Computed values

According to GGA-PBEsol, Mg₄Cd₃S₄Se₃ [#160] (-2.4% equibiaxial strain in (11-20)) (remark: doubtful: the differences between the cells may be largely numerical noise or rounding) has an electron effective mass m* of 0.17 m_e.
At the EAM (force field) level, W₃Ti₂ [#69] (-2.25% (010) biaxial strain, out-of-plane dimension fixed) shows a ΔE vs. the undeformed cell of 26.76 meV/atom and an average in-plane stress (tensile positive) of -12.15 GPa.
At the GGA-PBE level, BaSrRuO4 [I4mm] shows a density of electronic states g(E) within roughly 0.2 eV on either side of the Fermi level of 0.575 states/eV per atom.
According to PET-OMAD-S (machine-learned potential), Rh₂TiZn [#225] has a V/N of 14 Å3/atom.